Computed values

crystal & space group & system & theory & remark & result \\
\hline
Y3Os2Au & P4/mmm & - & PET-OMat-S (machine-learned potential) & - & elastic stiffness constant C44 40.12 GPa; polycrystalline Poisson's ratio ν (Hill average) 0.323; polycrystalline P-wave velocity 3.734 km/s; polycrystalline shear wave velocity 1.909 km/s; Debye temperature ΘD from the average sound velocity 230.7 K \\
CuFSeSr & P4/nmm, no. 129 & biaxial ε∥ = -0.75%, (001) plane & r²SCAN & - & optical transition energy (median) 6.140 eV; energy relative to the unstrained structure 0.790 meV per atom; avg. in-plane stress (+ = tension) -0.832 GPa \\
CdNi4Y & F-43m, no. 216 & biaxial ε∥ = -0.5%, (001) plane & LDA & - & density of states within about 0.2 eV of the Fermi energy 0.775 states/eV per atom \\
C8H18As2O4 & C2/m, no. 12 & - & HISS & - & calculated energy band gap 6.09 eV \\
TiRhCo2 & P4/mmm & - & LDA & - & calculated energy band gap 0.00 eV \\
SbSeU & P4/nmm, no. 129 & - & r²SCAN & - & bulk modulus 70 GPa \\
Co2NiPt2 & Imm2, no. 44 & biaxial ε∥ = -1.5%, (001) plane & r²SCAN & - & magnetic moment per atom 1.06 μB per atom \\
C8H28F6N2O4V2 & P-1, no. 2 & at 0.5 GPa & PET-OMat-S+D3(BJ) (machine-learned potential) & - & volume 8.5 A^3/atom \\
MnIr2Ga4 & R-3m & - & BEEF-vdW & - & enthalpy of formation -0.38 eV/atom \\
Ag5BrF4 & I4/m, no. 87 & - & r²SCAN & - & length of lattice vector a 7.940 Å; unit-cell parameter c 5.192 Å; density ρ 7.054 g/cm^3; average nearest-neighbor distance 2.382 Å \\
F6PbRe & R-3, no. 148 & - & HSE06 & doubtful: it includes the strain energy of another functional's geometry & enthalpy of formation -2.31 eV/atom \\
Fe3Pd4RuSc8 & I4/mmm, no. 139 & ε_[001] = -0.5%, uniaxial & PBEsol & - & density of states within about 0.4 eV of the Fermi energy 0.457 states/eV per atom; energy relative to the unstrained structure 0.230 meV per atom; axial stress under uniaxial loading (tensile positive) -0.864 GPa \\